At the PET-MAD-S 1.6 (machine-learned potential) level, NaAgIn2Se4 in Aem2 shows a vt (polycrystal) of 1.320 km s⁻¹ and a Debye characteristic temperature from elastic data of 144.1 K. According to r²SCAN+D3(BJ), cadmoselite (cadmium(II) selenide) has a vt (polycrystal) of 1.604 km s⁻¹ and a Debye characteristic temperature from elastic data of 176.5 K. Experimentally, it has a transverse speed of sound of 1.54 km/s (300 K) and a Debye temperature of 180 K.